At the r2SCAN+SOC level, holes in Ca₂GeB₂O₇ (P-42₁m) (remark: The holes are so heavy that they may hop rather than move in bands, which the calculation assumes) shows a Seebeck coefficient S at T = 900 K and doping concentration 1e+18 cm⁻³ of 918 uV/K, a Seebeck coefficient S at T = 900 K and doping concentration 1e+19 cm⁻³ of 720 uV/K, a Seebeck coefficient S at T = 900 K and doping concentration 1e+20 cm⁻³ of 521 uV/K and a Seebeck coefficient S at T = 900 K and doping concentration 1e+21 cm⁻³ of 324 uV/K. According to HSE06+SOC, holes in SrOHCl (P6₃mc) (remark: The holes are so heavy that they may hop rather than move in bands, which the calculation assumes) has a Seebeck coefficient S at T = 900 K and doping concentration 1e+18 cm⁻³ of 913 uV/K, a Seebeck coefficient S at T = 900 K and doping concentration 1e+19 cm⁻³ of 715 uV/K, a Seebeck coefficient S at T = 900 K and doping concentration 1e+20 cm⁻³ of 517 uV/K and a Seebeck coefficient S at T = 900 K and doping concentration 1e+21 cm⁻³ of 320 uV/K. According to HSE06+SOC, n-type carriers in SnLi₂F₆ (P4₂/mnm) has a Seebeck coefficient S at T = 900 K and doping concentration 1e+18 cm⁻³ of -604 uV/K, a Seebeck coefficient S at T = 900 K and doping concentration 1e+19 cm⁻³ of -407 uV/K, a Seebeck coefficient S at T = 900 K and doping concentration 1e+20 cm⁻³ of -216 uV/K and a Seebeck coefficient S at T = 900 K and doping concentration 1e+21 cm⁻³ of -66 uV/K. According to HSE06+SOC, holes in CuPt-ordered InGaAs2 (R3m) has a Seebeck coefficient S at T = 900 K and doping concentration 1e+18 cm⁻³ of -31 uV/K, a Seebeck coefficient S at T = 900 K and doping concentration 1e+19 cm⁻³ of 366 uV/K, a Seebeck coefficient S at T = 900 K and doping concentration 1e+20 cm⁻³ of 225 uV/K and a Seebeck coefficient S at T = 900 K and doping concentration 1e+21 cm⁻³ of 96 uV/K. According to r2SCAN+SOC, holes in K6MgO4 (P63mc) has a Seebeck coefficient S at T = 900 K and doping concentration 1e+18 cm⁻³ of 804 uV/K, a Seebeck coefficient S at T = 900 K and doping concentration 1e+19 cm⁻³ of 606 uV/K, a Seebeck coefficient S at T = 900 K and doping concentration 1e+20 cm⁻³ of 408 uV/K and a Seebeck coefficient S at T = 900 K and doping concentration 1e+21 cm⁻³ of 214 uV/K. According to HSE06+SOC, n-type carriers in ZnSrO₂ (Pnma) has a Seebeck coefficient S at T = 900 K and doping concentration 1e+18 cm⁻³ of -500 uV/K, a Seebeck coefficient S at T = 900 K and doping concentration 1e+19 cm⁻³ of -305 uV/K and a Seebeck coefficient S at T = 900 K and doping concentration 1e+20 cm⁻³ of -131 uV/K. At the HSE06+SOC level, holes in NbNiAs (Pnma) shows a Seebeck coefficient S at T = 900 K and doping concentration 1e+18 cm⁻³ of 3 uV/K, a Seebeck coefficient S at T = 900 K and doping concentration 1e+19 cm⁻³ of 4 uV/K, a Seebeck coefficient S at T = 900 K and doping concentration 1e+20 cm⁻³ of 10 uV/K and a Seebeck coefficient S at T = 900 K and doping concentration 1e+21 cm⁻³ of 47 uV/K. According to HSE06+SOC, electrons in AgAl(SO4)2 (C2/m) has a Seebeck coefficient S at T = 900 K and doping concentration 1e+18 cm⁻³ of -572 uV/K, a Seebeck coefficient S at T = 900 K and doping concentration 1e+19 cm⁻³ of -375 uV/K, a Seebeck coefficient S at T = 900 K and doping concentration 1e+20 cm⁻³ of -188 uV/K and a Seebeck coefficient S at T = 900 K and doping concentration 1e+21 cm⁻³ of -53 uV/K. At the r2SCAN+SOC level, electrons in Bi2Ge2S5 (P-3m1) (remark: The undoped crystal's own electrons and holes change the coefficient by 10 μV/K or more up to 10¹⁹ per cm³ at 600 K and up to 10²⁰ at 900 K, and the second set's often at heavier doping and lower temperature too. Those values, of which some even have their sign reversed, hang on the gap, and on giving electrons and holes the same relaxation time. r2SCAN usually makes a gap too narrow. HSE06 gives these bands a gap of 0.62 eV) shows a Seebeck coefficient S at T = 900 K and doping concentration 1e+18 cm⁻³ of 40 uV/K, a Seebeck coefficient S at T = 900 K and doping concentration 1e+19 cm⁻³ of -69 uV/K, a Seebeck coefficient S at T = 900 K and doping concentration 1e+20 cm⁻³ of -186 uV/K and a Seebeck coefficient S at T = 900 K and doping concentration 1e+21 cm⁻³ of -89 uV/K. At the r2SCAN+SOC level, holes in Cr₂PbRb₂O₈ (R-3m) (remark: The holes are so heavy that they may hop rather than move in bands, which the calculation assumes) shows a Seebeck coefficient S at T = 900 K and doping concentration 1e+18 cm⁻³ of 823 uV/K, a Seebeck coefficient S at T = 900 K and doping concentration 1e+19 cm⁻³ of 625 uV/K, a Seebeck coefficient S at T = 900 K and doping concentration 1e+20 cm⁻³ of 426 uV/K and a Seebeck coefficient S at T = 900 K and doping concentration 1e+21 cm⁻³ of 224 uV/K. At the r2SCAN+SOC level, n-type carriers in Sr₃Li₄Si₂N₆ (C2/m) shows a Seebeck coefficient S at T = 900 K and doping concentration 1e+18 cm⁻³ of -648 uV/K, a Seebeck coefficient S at T = 900 K and doping concentration 1e+19 cm⁻³ of -450 uV/K, a Seebeck coefficient S at T = 900 K and doping concentration 1e+20 cm⁻³ of -255 uV/K and a Seebeck coefficient S at T = 900 K and doping concentration 1e+21 cm⁻³ of -91 uV/K. According to r2SCAN+SOC, n-type carriers in SmCsO₂ (P6₃/mmc) has a Seebeck coefficient S at T = 900 K and doping concentration 1e+18 cm⁻³ of -661 uV/K, a Seebeck coefficient S at T = 900 K and doping concentration 1e+19 cm⁻³ of -463 uV/K, a Seebeck coefficient S at T = 900 K and doping concentration 1e+20 cm⁻³ of -269 uV/K and a Seebeck coefficient S at T = 900 K and doping concentration 1e+21 cm⁻³ of -101 uV/K. According to HSE06+SOC, holes in Sn2P2S6 (Pc) has a Seebeck coefficient S at T = 900 K and doping concentration 1e+18 cm⁻³ of 748 uV/K, a Seebeck coefficient S at T = 900 K and doping concentration 1e+19 cm⁻³ of 550 uV/K, a Seebeck coefficient S at T = 900 K and doping concentration 1e+20 cm⁻³ of 352 uV/K and a Seebeck coefficient S at T = 900 K and doping concentration 1e+21 cm⁻³ of 154 uV/K. According to HSE06+SOC, n-type carriers in BeCsF₃ (Pnma) has a Seebeck coefficient S at T = 900 K and doping concentration 1e+18 cm⁻³ of -555 uV/K, a Seebeck coefficient S at T = 900 K and doping concentration 1e+19 cm⁻³ of -358 uV/K and a Seebeck coefficient S at T = 900 K and doping concentration 1e+20 cm⁻³ of -173 uV/K. At the HSE06+SOC level, holes in TiRb₂Si₃O₉ (P6₃/m) shows a Seebeck coefficient S at T = 900 K and doping concentration 1e+18 cm⁻³ of 856 uV/K, a Seebeck coefficient S at T = 900 K and doping concentration 1e+19 cm⁻³ of 658 uV/K, a Seebeck coefficient S at T = 900 K and doping concentration 1e+20 cm⁻³ of 460 uV/K and a Seebeck coefficient S at T = 900 K and doping concentration 1e+21 cm⁻³ of 262 uV/K. At the r2SCAN+SOC level, n-type carriers in AgP₁₅ (P-1) (remark: The undoped crystal's own electrons and holes change the coefficient by 10 μV/K or more up to 10¹⁸ per cm³ at 900 K, and the second set's often at heavier doping and lower temperature too. Those values hang on the gap, and on giving electrons and holes the same relaxation time. r2SCAN usually makes a gap too narrow. HSE06 gives these bands a gap of 1.64 eV) shows a Seebeck coefficient S at T = 900 K and doping concentration 1e+18 cm⁻³ of -641 uV/K, a Seebeck coefficient S at T = 900 K and doping concentration 1e+19 cm⁻³ of -512 uV/K, a Seebeck coefficient S at T = 900 K and doping concentration 1e+20 cm⁻³ of -319 uV/K and a Seebeck coefficient S at T = 900 K and doping concentration 1e+21 cm⁻³ of -143 uV/K. At the HSE06+SOC level, n-type carriers in NiW₂B₂ (Immm) shows a Seebeck coefficient S at T = 900 K and doping concentration 1e+18 cm⁻³ of 9 uV/K, a Seebeck coefficient S at T = 900 K and doping concentration 1e+19 cm⁻³ of 9 uV/K, a Seebeck coefficient S at T = 900 K and doping concentration 1e+20 cm⁻³ of 1 uV/K and a Seebeck coefficient S at T = 900 K and doping concentration 1e+21 cm⁻³ of -53 uV/K. According to r2SCAN+SOC, holes in ScNaS₂ (R-3m) has a Seebeck coefficient S at T = 900 K and doping concentration 1e+18 cm⁻³ of 704 uV/K, a Seebeck coefficient S at T = 900 K and doping concentration 1e+19 cm⁻³ of 506 uV/K, a Seebeck coefficient S at T = 900 K and doping concentration 1e+20 cm⁻³ of 311 uV/K and a Seebeck coefficient S at T = 900 K and doping concentration 1e+21 cm⁻³ of 137 uV/K. At the HSE06+SOC level, electrons in CaGaN (P4/nmm) shows a Seebeck coefficient S at T = 900 K and doping concentration 1e+18 cm⁻³ of -12 uV/K, a Seebeck coefficient S at T = 900 K and doping concentration 1e+19 cm⁻³ of -12 uV/K, a Seebeck coefficient S at T = 900 K and doping concentration 1e+20 cm⁻³ of -12 uV/K and a Seebeck coefficient S at T = 900 K and doping concentration 1e+21 cm⁻³ of -10 uV/K. At the r2SCAN+SOC level, holes in Bi₂SrBa₂ (Cmc2₁) (remark: The undoped crystal's own electrons and holes change the coefficient by 10 μV/K or more up to 10¹⁹ per cm³ at 900 K, and the second set's often at heavier doping and lower temperature too. Those values hang on the gap, and on giving electrons and holes the same relaxation time. r2SCAN usually makes a gap too narrow. HSE06 gives these bands a gap of 0.88 eV) shows a Seebeck coefficient S at T = 900 K and doping concentration 1e+18 cm⁻³ of 51 uV/K, a Seebeck coefficient S at T = 900 K and doping concentration 1e+19 cm⁻³ of 413 uV/K, a Seebeck coefficient S at T = 900 K and doping concentration 1e+20 cm⁻³ of 240 uV/K and a Seebeck coefficient S at T = 900 K and doping concentration 1e+21 cm⁻³ of 89 uV/K. According to r2SCAN+SOC, electrons in Hg3Te2S (Cmc21) (remark: The undoped crystal's own electrons and holes change the coefficient by 10 μV/K or more up to 10¹⁸ per cm³ at 300 K, up to 10¹⁹ at 600 K and up to 10¹⁹ at 900 K, and the second set's often at heavier doping and lower temperature too. Those values hang on the gap, and on giving electrons and holes the same relaxation time. r2SCAN usually makes a gap too narrow) has a Seebeck coefficient S at T = 900 K and doping concentration 1e+18 cm⁻³ of -74 uV/K and a Seebeck coefficient S at T = 900 K and doping concentration 1e+19 cm⁻³ of -87 uV/K. According to r2SCAN+SOC, holes in AlAgO₂ (P6₃/mmc) has a Seebeck coefficient S at T = 900 K and doping concentration 1e+18 cm⁻³ of 889 uV/K, a Seebeck coefficient S at T = 900 K and doping concentration 1e+19 cm⁻³ of 690 uV/K, a Seebeck coefficient S at T = 900 K and doping concentration 1e+20 cm⁻³ of 492 uV/K and a Seebeck coefficient S at T = 900 K and doping concentration 1e+21 cm⁻³ of 291 uV/K. At the HSE06+SOC level, holes in perovskite RhBiO₃ shows a Seebeck coefficient S at T = 900 K and doping concentration 1e+18 cm⁻³ of 793 uV/K, a Seebeck coefficient S at T = 900 K and doping concentration 1e+19 cm⁻³ of 596 uV/K, a Seebeck coefficient S at T = 900 K and doping concentration 1e+20 cm⁻³ of 397 uV/K and a Seebeck coefficient S at T = 900 K and doping concentration 1e+21 cm⁻³ of 201 uV/K. At the r2SCAN+SOC level, holes in chalcopyrite MgSnAs2 (I-42d) (remark: The undoped crystal's own electrons and holes change the coefficient by 10 μV/K or more up to 10¹⁸ per cm³ at 900 K, and the second set's often at heavier doping and lower temperature too. Those values hang on the gap, and on giving electrons and holes the same relaxation time. r2SCAN usually makes a gap too narrow. HSE06 gives these bands a gap of 1.25 eV) shows a Seebeck coefficient S at T = 900 K and doping concentration 1e+18 cm⁻³ of 653 uV/K, a Seebeck coefficient S at T = 900 K and doping concentration 1e+19 cm⁻³ of 475 uV/K, a Seebeck coefficient S at T = 900 K and doping concentration 1e+20 cm⁻³ of 285 uV/K and a Seebeck coefficient S at T = 900 K and doping concentration 1e+21 cm⁻³ of 129 uV/K. At the HSE06+SOC level, holes in PbMg₂ (Fm-3m) shows a Seebeck coefficient S at T = 900 K and doping concentration 1e+18 cm⁻³ of -80 uV/K, a Seebeck coefficient S at T = 900 K and doping concentration 1e+19 cm⁻³ of -77 uV/K, a Seebeck coefficient S at T = 900 K and doping concentration 1e+20 cm⁻³ of -48 uV/K and a Seebeck coefficient S at T = 900 K and doping concentration 1e+21 cm⁻³ of 54 uV/K. According to r2SCAN+SOC, n-type carriers in olivine-type SnCa₂S₄ has a Seebeck coefficient S at T = 900 K and doping concentration 1e+18 cm⁻³ of -701 uV/K, a Seebeck coefficient S at T = 900 K and doping concentration 1e+19 cm⁻³ of -503 uV/K, a Seebeck coefficient S at T = 900 K and doping concentration 1e+20 cm⁻³ of -305 uV/K and a Seebeck coefficient S at T = 900 K and doping concentration 1e+21 cm⁻³ of -113 uV/K. At the HSE06+SOC level, holes in FeSr₂H₆ (Fm-3m) (remark: The holes are so heavy that they may hop rather than move in bands, which the calculation assumes) shows a Seebeck coefficient S at T = 900 K and doping concentration 1e+18 cm⁻³ of 992 uV/K, a Seebeck coefficient S at T = 900 K and doping concentration 1e+19 cm⁻³ of 793 uV/K, a Seebeck coefficient S at T = 900 K and doping concentration 1e+20 cm⁻³ of 595 uV/K and a Seebeck coefficient S at T = 900 K and doping concentration 1e+21 cm⁻³ of 397 uV/K. At the HSE06+SOC level, holes in Ba2Bi2S5 (C2/m) shows a Seebeck coefficient S at T = 900 K and doping concentration 1e+18 cm⁻³ of 700 uV/K, a Seebeck coefficient S at T = 900 K and doping concentration 1e+19 cm⁻³ of 507 uV/K, a Seebeck coefficient S at T = 900 K and doping concentration 1e+20 cm⁻³ of 315 uV/K and a Seebeck coefficient S at T = 900 K and doping concentration 1e+21 cm⁻³ of 146 uV/K. At the r2SCAN+SOC level, n-type carriers in FeSn₂C₆N₆ (P-3) shows a Seebeck coefficient S at T = 900 K and doping concentration 1e+18 cm⁻³ of -816 uV/K, a Seebeck coefficient S at T = 900 K and doping concentration 1e+19 cm⁻³ of -618 uV/K, a Seebeck coefficient S at T = 900 K and doping concentration 1e+20 cm⁻³ of -420 uV/K and a Seebeck coefficient S at T = 900 K and doping concentration 1e+21 cm⁻³ of -224 uV/K. According to r2SCAN+SOC, holes in palmierite-type Ba3Nb2O8 (R-3m) has a Seebeck coefficient S at T = 900 K and doping concentration 1e+18 cm⁻³ of 859 uV/K, a Seebeck coefficient S at T = 900 K and doping concentration 1e+19 cm⁻³ of 661 uV/K, a Seebeck coefficient S at T = 900 K and doping concentration 1e+20 cm⁻³ of 462 uV/K and a Seebeck coefficient S at T = 900 K and doping concentration 1e+21 cm⁻³ of 264 uV/K. At the HSE06+SOC level, holes in BiB₄O₉H₃ (P-1) shows a Seebeck coefficient S at T = 900 K and doping concentration 1e+18 cm⁻³ of 758 uV/K, a Seebeck coefficient S at T = 900 K and doping concentration 1e+19 cm⁻³ of 559 uV/K, a Seebeck coefficient S at T = 900 K and doping concentration 1e+20 cm⁻³ of 361 uV/K and a Seebeck coefficient S at T = 900 K and doping concentration 1e+21 cm⁻³ of 160 uV/K. At the HSE06+SOC level, holes in SnCu₂BaS₄ (P3₁21) shows a Seebeck coefficient S at T = 900 K and doping concentration 1e+18 cm⁻³ of 681 uV/K, a Seebeck coefficient S at T = 900 K and doping concentration 1e+19 cm⁻³ of 483 uV/K, a Seebeck coefficient S at T = 900 K and doping concentration 1e+20 cm⁻³ of 289 uV/K and a Seebeck coefficient S at T = 900 K and doping concentration 1e+21 cm⁻³ of 123 uV/K.